Simulation summary

Task: estimate the DFT-r2SCAN result for Zr$_3$In$_2$C$_2$ (#166).
Answer: net magnetic moment μ 0.0 Bohr magnetons per atom

Task: estimate the DFT-r2SCAN result for CsRhGeSe$_2$S$_2$ (#146).
Answer: net magnetic moment μ 0.0 Bohr magnetons per atom

Q: What does r²SCAN+rVV10 give for PdAuBi3 (P21/m)?
A: The net magnetic moment μ is 0.0 Bohr magnetons per atom.

Q: What does r²SCAN+U give for Ca$_2$MnMoO$_6$ (#14)?
A: The net magnetic moment μ is 0.0 Bohr magnetons per atom.

Q: What does DFT-HSE06 give for Zn$_2$PtO$_4$ (#74)?
A: The net magnetic moment μ is 0.0 Bohr magnetons per atom.

Q: What does DFT-r2SCAN give for LiB6 (Cmmm)?
A: The net magnetic moment μ is 0.0 Bohr magnetons per atom.

Task: estimate the DFT-r2SCAN result for UB$_6$O$_{12}$ (#148).
Answer: net magnetic moment μ 0.0 Bohr magnetons per atom

Task: estimate the DFT-r2SCAN result for Y$_6$Ni$_{23}$ (#225).
Answer: net magnetic moment μ 0.2 Bohr magnetons per atom

Q: What does B3LYP give for perovskite BaSnO$_3$?
A: The net magnetic moment μ is 0.0 Bohr magnetons per atom.

Task: estimate the r²SCAN+rVV10 result for La$_{27}$As$_{22}$Te$_7$ (#12).
Answer: net magnetic moment μ 0.0 Bohr magnetons per atom

Q: What does r²SCAN+rVV10 give for Hf$_3$Zr$_3$O$_{10}$Se$_2$ (#14)?
A: The net magnetic moment μ is 0.0 Bohr magnetons per atom.

Q: What does DFT-r2SCAN give for Mo2SiSe2S4 (P21/c)?
A: The net magnetic moment μ is 0.0 Bohr magnetons per atom.

Q: What does DFT-r2SCAN give for BaPbAl4O2(BO3)4 (R-3)?
A: The net magnetic moment μ is 0.0 Bohr magnetons per atom.

Task: estimate the DFT-r2SCAN result for LaMnTi$_2$O$_6$ (#31).
Answer: net magnetic moment μ 0.1 Bohr magnetons per atom

Task: estimate the DFT-r2SCAN result for Hf$_5$NbS$_8$ (#6) (remark: the magnetic order is undecided).
Answer: net magnetic moment μ 0.0 Bohr magnetons per atom

Task: estimate the PBE0 result for SrAl$_2$O$_4$ (#11).
Answer: net magnetic moment μ 0.0 Bohr magnetons per atom

Task: estimate the DFT-r2SCAN result for Y$_2$ScPd$_3$ (#63).
Answer: net magnetic moment μ 0.0 Bohr magnetons per atom

Task: estimate the DFT-r2SCAN result for YTh5 (P-3m1) (remark: the magnetic order is undecided).
Answer: net magnetic moment μ 0.0 Bohr magnetons per atom

Q: What does r²SCAN+rVV10 give for Na18LiMg17RhBi17 (Pm)?
A: The net magnetic moment μ is 0.0 Bohr magnetons per atom.

Task: estimate the DFT-r2SCAN result for ZrTe$_3$O$_8$ (#206).
Answer: net magnetic moment μ 0.0 Bohr magnetons per atom

Q: What does DFT-r2SCAN give for ReB$_3$ (#166)?
A: The net magnetic moment μ is 0.0 Bohr magnetons per atom.

Q: What does r²SCAN+rVV10 give for CaMg$_4$Se$_5$ (#87)?
A: The net magnetic moment μ is 0.0 Bohr magnetons per atom.

Q: What does r²SCAN+rVV10 give for LiSr$_4$BiTe$_3$ (#129)?
A: The net magnetic moment μ is 0.0 Bohr magnetons per atom.

Q: What does DFT-r2SCAN give for NaSr$_3$Mn$_4$O$_{12}$ (#164)?
A: The net magnetic moment μ is 0.0 Bohr magnetons per atom.

Q: What does DFT-r2SCAN give for Mg$_7$Nb$_{18}$O$_{36}$ (#6)?
A: The net magnetic moment μ is 0.0 Bohr magnetons per atom.

Q: What does r²SCAN+U+rVV10 give for Cu$_3$O$_4$ (#15) (remark: the magnetic order is undecided)?
A: The net magnetic moment μ is 0.1 Bohr magnetons per atom.

Task: estimate the r²SCAN+rVV10 result for Cs$_2$Cd$_3$S$_4$ (#68).
Answer: net magnetic moment μ 0.0 Bohr magnetons per atom

Q: What does r²SCAN+U give for Fe$_2$W$_2$MoO$_{12}$ (#60)?
A: The net magnetic moment μ is 0.0 Bohr magnetons per atom.

Task: estimate the DFT-r2SCAN result for Ni13Ir3 (Amm2).
Answer: net magnetic moment μ 0.8 Bohr magnetons per atom

Task: estimate the r²SCAN+rVV10 result for AgAlSeS (Pna21).
Answer: net magnetic moment μ 0.0 Bohr magnetons per atom

Task: estimate the r²SCAN+rVV10 result for Ba$_2$GeSiBN (#44).
Answer: net magnetic moment μ 0.0 Bohr magnetons per atom

Task: estimate the r²SCAN+rVV10 result for Ba$_4$InAs$_3$Te (#65).
Answer: net magnetic moment μ 0.0 Bohr magnetons per atom